TiVO4 in I-4m2; r2SCAN; atomic volume: 11.1 Å³/atom
Mn2FeB2 in P4/mbm, (101) surface, 5.1 Å film; HSE06 (remark: doubtful: it includes the strain energy of another functional's geometry); surface formation energy: 2.75 J m⁻²
ordered Hf0.125Zr0.875N in P-6m2, S_{N} defect (site 1 of 4), 12.5% S-doped; HSE06; density of states within about 0.4 eV of the Fermi energy: 0.238 states/eV per atom
ordered Cu2CoSi0.5Ge0.5O5 in Cm; MS-PBEl (remark: doubtful: it includes the strain energy of another functional's geometry); formation energy: -1.11 eV per atom
ordered CaSn0.75Ge0.25N2 in R-3m, He_{i}⁰ defect, 32-atom cell, μi = μi(pure element); PET-OMat-S (machine-learned potential); defect formation energy: 1.67 eV
Cd2ZnS3 in Cm, V_{S}⁰ defect (site 3 of 6), 36-atom simulation cell; r2SCAN; average outward movement of the atoms coordinating the defect site: -0.036 Å; maximum host-atom displacement Δr_max: 0.693 Å
CrAl7 in Fm-3m, Al_{Cr}⁰ defect, 32-atom simulation cell; r2SCAN; average outward movement of the atoms coordinating the defect site: 0.030 Å; maximum host-atom displacement Δr_max: 0.030 Å
HfRhAl in Pnma, Sn_{Al} defect, 1 out of 8; r2SCAN; substitution energy E_sub: 0.87 eV
La2WMoC3 in Cm; rev-vdW-DF2; density of states within about 0.2 eV of the Fermi energy: 0.381 states/eV per atom
BaSiN2 in I-42d; PBEsol; 50th-percentile optical transition energy: 6.659 eV
NbVCu2Ge4 in P4mm, Mo_{V} defect, 1 out of 4; PET-OMAD-S (machine-learned potential); substitution energy E_sub: 0.20 eV
CaZrO3 in R-3, (10-11) slab, 9.2 Å thick film; LDA; conduction band minimum below the vacuum level: 1.80 eV
LaBiO3 in P21/c, (010) slab, 12.7 Å thick film; HSE06 (remark: doubtful: the cells may differ in a second way, such as a distortion that only some of them made, so their differences needn't come from the stated change); conduction band minimum below the vacuum level: 1.91 eV
Sr2AlO4 in I4/mmm; PBEsol; lowest zone-centre optic mode frequency (negative when imaginary): 123.5 cm⁻¹
Gd3Ag3Si2Ge in P-62m; SevenNet-0 (machine-learned potential); Debye characteristic temperature from elastic data: 236.1 K
Li2TlAsI6, (11-20)-cut slab, about 11 Å thick, orientation given in the ordered crystal's axes, with chlorine in place of the outermost iodine; PBEsol; ⟨dNN⟩: 2.689 Å; height difference Δz between the highest and lowest atoms: 9.376 Å; separation between a replacement atom and the closest atom in the rest of the thin film: 2.295 Å
CoPd4Ni4 in I4/mmm; PBEsol; net spin moment: 0.69 μB/atom
ordered Rb0.8K0.2H in R-3m, V_{Rb}⁰ defect (site 2 of 2), 40-atom simulation cell; mBEEF; total magnetization of the cell: 0.998 μ_B; largest atomic spin magnetic moment: 0.047 μ_B
Ti3TaRu4 in P4/mmm; r2SCAN; a: 3.089 Å; c-axis length: 12.36 Å
Ga5As2Sb3 in I-4m2, (100) surface, 8.4 Å film; HSEsol; ionization potential: 4.94 eV
La3InSn3 in C2/m, (100) surface, 11.4 Å film; vdW-DF-cx; electron work function: 2.81 eV
FeCoAl in P3m1, Fe_{Co}⁰ defect (8-fold site), 36-atom simulation cell; HSE06 (remark: doubtful: a reported test of magnetic order or of stability may not show what is said of it); density of states within about 0.4 eV of the Fermi energy: 0.261 states/eV per atom; spin polarisation near the Fermi level: -1.76 %; total magnetization of the cell: 47.33 μ_B
TaNb2Mo3 in P4/mmm, (110) surface, 6.8 Å film; LDA; electron work function: 4.47 eV
Cd3InGaO6 in R3m, N_{O} defect (site 5 of 6), 16.7% N-doped; TPSS; total magnetization of the cell: 1 μ_B
Hf3Zr3CN3 in P1, Ti_{Zr} defect (next to 2 C and 4 N), 1 out of 9; r2SCAN (remark: doubtful: the result may have an error that comes from the set-up or the analysis); c-axis length: 8.095 Å
ScNi2Ge3 in I4/mmm, (001) slab, 11.9 Å thick film; PET-OMat-S (machine-learned potential); surface formation energy: 1.06 J m⁻²
In3PAs2 in Imm2; PBEsol (remark: without LO-TO splitting); maximum zone-center phonon frequency (no LO-TO splitting): 306 cm⁻¹
LaNb2O6 in C2/m, (010) slab, 8.1 Å thick film; r2SCAN; surface formation energy: 0.88 J m⁻²
MgMn2O4 in Fddd, Ti_{Mn} defect, 1 out of 8; BLYP; total magnetization of the cell: 3 μ_B; largest atomic spin magnetic moment: 4.151 μ_B
MgZr2As2 in P4/mbm; r2SCAN-L; density of states within about 0.4 eV of the Fermi energy: 0.499 states/eV per atom
TaRu6Ga5 in Cmmm; PBEsol; formation energy: -0.42 eV per atom
kesterite Cu2ZnGeS4 in I-4, Se substituting for Ge, 1 in 4; r2SCAN; substitution energy E_sub: 2.97 eV